First-principles data

1. BaY₄Pt₅ (Pnma), (100) slab: r2SCAN E_surf 0.53 J/m2
2. Ti₉SbS₁₆ (P3̄m1): r2SCAN (remark: the magnetic order is undecided) magnetic moment 0.03 μ_B/atom
3. Co₅Ga₂C (Cmmm): r2SCAN V/N 10.9 A^3/atom
4. ReCoB (Pnma): r2SCAN mass per unit volume 14.48 g/cm³, signed distance to the hull of all other phases (positive above) 27 meV/atom, cohesive energy 6.37 eV/atom, electronic DOS g(EF) 0.62 per eV per atom
5. Sr₂NbO₄ (I4/mmm), (101) slab: r2SCAN+rVV10 work function φ 2.61 eV
6. Y2Hf3N6 (C2/m): r2SCAN bulk modulus B0 186 GPa
7. Y₂OsPtAl₂ (Pmc2₁), (021) slab: r2SCAN E_surf 1.50 J/m2
8. TiB₂O₅ (Pbcn): HSE06 computed smallest direct gap 4.98 eV